Q: What does ωB97X-D3(BJ) give for the gas-phase reaction WCl5 + Si(O)(OSiH3)2 → W(OSiCl(OSiH3)2)Cl4 (second reactant: a molecular model of a silanone, which is an Si=O; surface modeled: silica)?
A: The Hirshfeld charge on W in the product is 0.61 e and the q(Si) at the reaction center of the product molecule (Hirshfeld) is 0.56 e.

Q: What does ωB97X-D3(BJ) give for the addition WOCl4(g) + H2(g) → WH(OH)Cl4(g)?
A: The Hirshfeld charge on W in the product is 0.59 e.

Task: estimate the ωB97X-D3(BJ) result for the gas-phase insertion WBr5 + SiH2 → W(SiH2Br)Br4 (remark: the bond is only partly broken in the product).
Answer: Hirshfeld charge on W in the product 0.26 e and Hirshfeld charge on Si in the product 0.21 e

Q: What does ωB97X-D3(BJ) give for the gas-phase reaction WCl5 + cyclo[CH2SiH2CH2SiH2] → W(CH2SiH2CH2SiH2Cl)Cl4 (second reactant: a molecular model of a carbosilane ring of two Si; surface modeled: a low-k organosilicate)?
A: The Hirshfeld charge on W in the product is 0.53 e and the q(Si) at the reaction center of the product molecule (Hirshfeld) is 0.33 e.

Task: estimate the ωB97X-D3(BJ) result for the addition WOCl4(g) + H2O(g) → W(OH)2Cl4(g).
Answer: Hirshfeld charge on W in the product 0.69 e

Q: What does ωB97X-D3(BJ) give for the addition WO2Cl2(g) + CH3OH(g) → WO(CH3O)(OH)Cl2(g)?
A: The Hirshfeld charge on W in the product is 0.78 e.

Task: estimate the ωB97X-D3(BJ) result for the addition WOF4(g) + HCl(g) → W(OH)ClF4(g).
Answer: Hirshfeld charge on W in the product 0.89 e

Q: What does ωB97X-D3(BJ) give for the addition WOF4(g) + SiH4(g) → WH(SiH3O)F4(g)?
A: The Hirshfeld charge on W in the product is 0.88 e and the Hirshfeld charge on Si in the product is 0.45 e.

Task: estimate the ωB97X-D3(BJ) result for the addition WOCl4(g) + HI(g) → W(OH)Cl4I(g).
Answer: Hirshfeld charge on W in the product 0.59 e

Q: What does ωB97X-D3(BJ) give for the gas-phase addition WOF4 + HI → W(OH)F4I?
A: The Hirshfeld charge on W in the product is 0.85 e.

Q: What does ωB97X-D3(BJ) give for the gas-phase reaction WF6 + cyclo[OSiH2OSiH2OSiH2] → W(OSiH2OSiH2OSiH2F)F5 (second reactant: a molecular model of a siloxane ring of three Si; surface modeled: silica)?
A: The Hirshfeld charge on W in the product is 0.97 e and the q(Si) at the reaction center of the product molecule (Hirshfeld) is 0.50 e.

Q: What does ωB97X-D3(BJ) give for the addition WOCl4(g) + N2H4(g) → W(NH2NH)(OH)Cl4(g)?
A: The Hirshfeld charge on W in the product is 0.59 e.